Calculations on H at an interstitial site in amorphous In-Ga-Zn oxide (In:Ga:Zn = 1:2:1 at. ratio) (171-atom sample no. 8) with DD-PBE0 + transition-state theory with r2SCAN prefactors (remark: a learned potential made the glass; the activation energy is too high, to judge by measurements) yield a log10(D [cm²/s]) (q = +1, T = 100 °C) of -20.8, a log10(D [cm²/s]) (q = +1, T = 200 °C) of -16.7, a log10(D [cm²/s]) (q = +1, T = 300 °C) of -14.0 and a log10(D [cm²/s]) (q = +1, T = 400 °C) of -12.1.